{"formula": "wurtzite AlN", "sg": "P63mc", "case": "C on N's site next to Mg on Al's site, charge 0, spin 1, about Cs symmetry, nucleus: Al with 3 N at 1.85 to 1.88 Å and 1 C at 2.01 Å, 2.01 Å from the atom with the most spin, mean of 2 alike", "xc": "DFT-HSE06", "remark": "the ground state is unsure; the isotropic part lacks core polarization", "²⁷Al isotropic hyperfine coupling constant [MHz]": -5.24, "²⁷Al anisotropic hyperfine constant b (A∥ = a + 2b) [MHz]": 7.17}
{"formula": "α-alumina", "case": "N–F defect pair (NO–FO), charge +1, spin 1/2, about C1 symmetry, nucleus: Al with 5 O at 1.87 to 1.99 Å and 1 N at 1.93 Å, 1.93 Å from the atom with the most spin", "xc": "r²SCAN on HSE06 geometries", "remark": "the isotropic part lacks core polarization", "²⁷Al isotropic hyperfine coupling constant [MHz]": -16.4, "²⁷Al anisotropic hyperfine constant b (A∥ = a + 2b) [MHz]": 1.87}